DFT results

corundum (Al2O3), vanadium at the Al position, lowest-energy configuration for each charge state; HSE06 hybrid DFT (remark: not checked against measurements); V_rel (q = -1, EF = VBM): 7.2 Å^3; charge-state -1 relaxation volume, Fermi level pinned to the conduction band edge: -1.0 Å^3
wurtzite ZnO (space group P63mc), Cu on Zn's site next to N on O's site, in its lowest form at each charge; DD-r2SCAN (remark: not checked against measurements); V_rel (q = -1, EF = VBM): 0.4 Å^3; charge-state -1 relaxation volume, Fermi level pinned to the conduction band edge: -2.1 Å^3; sensitivity of the defect formation energy to biaxial tensile strain in the (001) plane, charge state -1, electron chemical potential at the VBM: -20 meV/%; linear coefficient of E_f(ε) for uniaxial stress in the [100] direction, ε > 0 in tension, charge state -1, εF at the VBM: -5 meV/%